Calculated properties

Mg2SiO4 (Cmc21), Pd substituting for Si, 25% Pd; DD-r2SCANH; theoretical maximum bandgap in the neighbourhood of the Fermi energy: 4.641 eV; theoretical gap between the highest occupied and lowest unoccupied levels: 4.641 eV; vs lab value: undoped Mg2SiO4 (forsterite, Pnma): band gap = 8.4 eV (single crystal)
Co2Pt4CuAl(010) surface (No. 8), 5.4 Å thick film; DFT (r2SCAN); net magnetic moment μ: 0.55 Bohr magnetons per atom
SrMg2PtGe (I4mm); optB86b-vdW (remark: doubtful: it includes the strain energy of another functional's geometry); formation enthalpy: -0.67 eV per atom
NaBa4B3N6 (Im-3m), O substituting for N, 1 in 12; DFT (r2SCAN); unit-cell edge length a: 7.919 Å; ⟨dNN⟩ at the dopant site: 1.311 Å; change in average atomic volume: 0.222 %
SrScCuTe3 (Cmcm), (110) surface, 8.0 Å film; hybrid DFT (HSE06); average nearest-neighbor distance: 2.721 Å; separation of the film's two opposite outermost atomic planes: 7.058 Å; minimum nearest-neighbour distance: 2.528 Å
InAlSe3, point defect As(Se) (next to 3 Al) in a sheet, 8.33% As substitution; SCAN (remark: doubtful); work function Φ: 6.50 eV
PdAgZn2 (No. 225); TM (remark: doubtful: it includes the strain energy of another functional's geometry); formation enthalpy: -0.30 eV per atom
Si3C (No. 187), point defect P(C), 1 out of 8; BEEF-vdW; DOS within ~0.4 eV of EF: 0.138 states/eV per atom
MoSeTe (No. 186); DFT (LDA); harmonic mean of the directional hole effective masses: 1.175 m0
K5H3F2(010) surface (No. 12), 7.7 Å thick film; DFT (r2SCAN); separation of the film's two opposite outermost atomic planes: 5.873 Å; minimum nearest-neighbour distance: 2.546 Å
ordered Cd0.8Hg0.2Se(100) surface (No. 119), 6.5 Å thick film; PET-OMat-S (machine-learned potential); surface energy γ: 0.26 J/m²
Al12GeP7As2Sb2 (No. 1), middle pair; DFT (PBEsol) (remark: doubtful: the reference from which the result counts may be unsound); binding energy Eb of the defect pair (negative for attraction): 0.105 eV